Simulation summary

cobalt thiogallate (I-42m, #121), absolute temperature 300 K; r2SCAN; frequency below which heat is carried (50%): 55 cm-1; frequency below which heat is carried (90%): 110 cm-1
Sr5Bi2O2 (P4/mmm, #123), p-type transport; HSE06 + SOC; Seebeck coefficient at 600 K (doping 1e+18 per cm³): 411 μV/K; Seebeck coefficient at 600 K (doping 1e+19 per cm³): 231 μV/K; Seebeck coefficient at 600 K (doping 1e+20 per cm³): 110 μV/K